{"compound": "Na2S3U", "space_group": "C2/m", "method": "DFT (r2SCAN)", "formation energy [eV per atom]": -1.7}
{"compound": "F4KLiSn", "space_group": "P21/m", "method": "hybrid DFT (HSE06)", "calculated band gap [eV]": 3.9}
{"compound": "NaZnAlF6", "space_group": "P-31c", "method": "DFT (r2SCAN)", "quadrupole coupling size (Zn) [MHz]": 7.94, "highest NQR line (Zn) [MHz]": 2.38, "field gradient Vzz (Al) [×10²¹ V/m²]": 0.29, "field gradient's asymmetry (Al)": 0.00, "quadrupole coupling size (Al) [MHz]": 1.02, "highest NQR line (Al) [MHz]": 0.305}
{"compound": "C6H5Cl2NO", "space_group": "P21/c", "method": "hybrid DFT (HSE06)", "calculated least direct gap [eV]": 3.11, "calculated band gap with spin-orbit coupling [eV]": 3.06}
{"compound": "Bi2Pd6Pt", "space_group": "C2/m", "method": "DFT (r2SCAN)", "colour CIELAB (L*)": 81, "colour CIELAB (a*)": 1, "colour CIELAB (b*)": 3, "colour CIELAB (C*)": 4}
{"compound": "AgMg4Pd", "space_group": "P4/mmm", "method": "DFT (r2SCAN)", "wavelength (dip in reflectance) [nm]": 690, "reflectance (dip in reflectance) [%]": 62}
{"compound": "C24H18N4O6PdS2", "space_group": "P-1", "method": "r2SCAN+rVV10", "calculated band gap [eV]": 3.2}
{"compound": "O3SbTl", "space_group": "P6322", "method": "r2SCAN+rVV10", "electrons per atom (filled shells, Sb 5p)": 1.1, "band centre from the valence band top (filled shells, Sb 5p) [eV]": -5.32, "electrons per atom (filled shells, O 2p)": 5.0, "band centre from the valence band top (filled shells, O 2p) [eV]": -3.33}
{"compound": "Sr3Ir2C", "space_group": "C2/c", "method": "DFT (r2SCAN)", "mean Bader charge (Sr) [e]": 1.29, "mean Bader charge (Ir) [e]": -1.45, "mean Bader charge (C) [e]": -0.98}
{"compound": "BrCl2Li6N", "space_group": "C2/m", "method": "DFT (r2SCAN)", "volume [Å³ per atom]": 17}
{"compound": "BaMgSiS4", "space_group": "P21/m", "method": "r2SCAN shifted to the HSE06 gap", "refractive index at 589 nm (along b)": 2.23, "refractive index at 589 nm (at 8° from a)": 2.24, "refractive index at 589 nm (nearly perpendicular to the ab plane)": 2.29}
{"compound": "CoPdY3", "space_group": "P21/m", "method": "DFT (r2SCAN)", "elastic constant (C11) [GPa]": 85.7, "elastic constant (C12) [GPa]": 59.2, "elastic constant (C13) [GPa]": 51.3, "elastic constant (C22) [GPa]": 102, "elastic constant (C23) [GPa]": 46.5, "elastic constant (C33) [GPa]": 56.2}
{"compound": "HoSe2Tl", "space_group": "R-3m", "method": "r2SCAN+rVV10", "field gradient Vzz (Tl) [×10²¹ V/m²]": -6.48, "field gradient's asymmetry (Tl)": 0.00, "field gradient Vzz (Se) [×10²¹ V/m²]": 2.65, "field gradient's asymmetry (Se)": 0.00}
{"compound": "NS2Y3", "space_group": "Immm", "method": "DFT (r2SCAN)", "daylight through a 10 nm film [%]": 76, "width of hyperbolic range [eV]": 0.00, "mean interband ε2 from 800 to 2500 nm": 6.9}
{"compound": "BaGeHgS4", "space_group": "Ama2", "method": "r2SCAN+rVV10", "electrons per atom (filled shells, Ge 4p)": 2.2, "electrons per atom (filled shells, S 3p)": 4.9, "band centre from the valence band top (filled shells, S 3p) [eV]": -2.00}
{"compound": "Mn2P", "space_group": "Pnma", "method": "DFT (r2SCAN)", "resistivity times mean free path along worst axis [×10⁻¹⁶ Ω m²]": 37.0, "spin polarisation of current [%]": -3}
{"compound": "Y5Sn2Sb2", "space_group": "Cmce", "method": "r2SCAN+rVV10", "states at the Fermi level per eV per atom of its element (Y 4d)": 0.89, "states at the Fermi level per eV per atom of its element (Sn 5s)": 0.009, "states at the Fermi level per eV per atom of its element (Sn 5p)": 0.12, "states at the Fermi level per eV per atom of its element (Sb 5s)": 0.007, "states at the Fermi level per eV per atom of its element (Sb 5p)": 0.049}
{"compound": "Cd4Te5Zn", "space_group": "R3m", "method": "r2SCAN shifted to the HSE06 gap + spin-orbit coupling", "refractive index at long wavelengths": 2.70, "electronic permittivity": 7.30, "refractive index at 589 nm": 2.98, "birefringence at long wavelengths": 0.013, "birefringence at 589 nm": 0.011, "onset of direct absorption at 1 per μm [eV]": 1.47}
{"compound": "Nb5Pt2Ti", "space_group": "P-4m2", "method": "DFT (r2SCAN)", "permittivity at 633 nm (ε1)": -6.0, "permittivity at 633 nm (ε2)": 37}
{"compound": "CuYZn6", "space_group": "R-3m", "method": "DFT (r2SCAN)", "interband ε2 (3 eV)": 15, "interband ε2 (5 eV)": 4.8}
{"compound": "C18H15IO", "space_group": "P21", "method": "r2SCAN+rVV10", "mean Bader charge (C) [e]": 0.01, "mean Bader charge (H) [e]": 0.06, "mean Bader charge (O) [e]": -1.06, "mean Bader charge (I) [e]": 0.04}
{"compound": "Ba8SrSb6", "space_group": "R-3", "system": "121Sb Mössbauer spectrum", "method": "r2SCAN+rVV10", "isomer shift against InSb (Sb) [mm/s]": 1.10, "quadrupole coupling (Sb) [mm/s]": -1.23, "field gradient Vzz (Sb) [×10²¹ V/m²]": 2.80, "field gradient's asymmetry (Sb)": 0.23}
{"compound": "Ni", "space_group": "Fm-3m", "measured": "shear modulus 79.3 GPa (polycrystal), Young's modulus 205 GPa (bulk), Poisson's ratio 0.3 (annealed), density 8.9 g/cm³ (cubic, 293 K), bulk modulus 186 GPa (300 K)", "method": "DFT (r2SCAN)", "shear modulus [GPa]": 110, "Young's modulus [GPa]": 282, "Poisson ratio": 0.29, "density [g/cm³]": 9.27, "hydrostatic bulk modulus [GPa]": 220, "universal anisotropy index": 0.70}
{"compound": "CuGa4Rh", "space_group": "I41/amd", "method": "DFT (r2SCAN)", "permittivity at 633 nm (ε1)": -11, "permittivity at 633 nm (ε2)": 11}